Computed values

According to DFT-PBEsol, Rb2CdZnF6 (space group Fm-3m) has a static dielectric constant κ of 9.3.
According to DFT-r2SCAN, rhombohedral LaCuO3 has a density of states N(E) averaged over approximately E_F ± 0.2 eV of 0.246 states/eV per atom.